Simulation summary

Formula	Symmetry	System	Functional	Remark	Result
tetragonal NbWMo₂Si₈	P4/mmm, tetragonal	-	PET-OMat-S (machine-learned potential)	-	volume 14 Å³/atom
orthorhombic CaLaCu	Cmcm, orthorhombic	using the CaLaNi cell parameters	optB86b-vdW	-	density of states within about 0.2 eV of the Fermi level 1.197 states/eV per atom
hexagonal Pd₂AgZn₆	P-62m, hexagonal	-	MACE-MPA-0 (machine-learned potential)	-	bulk modulus 95 GPa
PtSnSeS2	C2/m	-	DD-r²SCANH	-	theoretical band gap 2.1 eV
rhombohedral ordered Ba₀.₅Sr₀.₅HfO₃	R3, rhombohedral	+2.25% [0001]/[11-20] shear strain	PBEsol	-	lowest optical phonon at the zone centre (negative if imaginary) 101.8 cm⁻¹; mean electronic relative permittivity 4.062; long-wavelength refractive index (mean over directions) 2.015
tetragonal Ca₂Ir₂AlSi	P4mm, tetragonal	-	PBEsol	-	bulk modulus 74 GPa
cubic Ba₆TiO₈	Fm-3m, cubic	-	r²SCAN	-	electron effective mass 0.65 m_e
cubic Cs₂NaFeCl₆	-	+1.5% [001]/[110] shear strain	r²SCAN	-	magnetic moment 0.5 μB/atom
orthorhombic In₂GaBSbP₃	Pmm2, orthorhombic	-	r²SCAN	-	hole mass (harmonic mean over directions) 0.191 m_e; highest zone-centre vibration of the computed cell 561.7 cm⁻¹; energy of mixing from In2GaBSb4 and In2GaBP4 in the Pmm2 structure 3.425 meV/atom
ZrV2S4Se2	P-3m1	-0.75% biaxial strain in the (0001) plane	rVV10	-	strain normal to the (0001) plane 0.548 %
monoclinic ordered Sn₀.₄Si₀.₁Ge₀.₅	Cm, monoclinic	-	AM05	doubtful: it includes the strain energy of another functional's geometry	formation energy 0.1 eV/atom
orthorhombic ordered Cd₀.₂₅Zn₀.₇₅Se₀.₂₅Te₀.₇₅	Amm2, orthorhombic	-	PET-MAD-S 1.6 (machine-learned potential)	without LO-TO splitting	highest zone-center phonon 179 cm-1
tetragonal SrMnCoP₂	I-4m2, tetragonal	-	r²SCAN	without LO-TO splitting	highest zone-center phonon 432 cm-1
tetragonal Ag₂CdGeS₄	I-42m, tetragonal	uniaxial strain ε = -1% along [100]	r²SCAN	-	volume 23 Å³/atom
rhombohedral Pb₃CdS₂Se₂	R3m, rhombohedral	-	PBEsol	-	lowest optical phonon at the zone centre (negative if imaginary) 40.62 cm⁻¹
trigonal PdZn₂	P-3m1, trigonal	-	r²SCAN	-	density of states within about 0.2 eV of the Fermi level 0.320 states/eV per atom; mean Fermi velocity 9.153 10⁵ m/s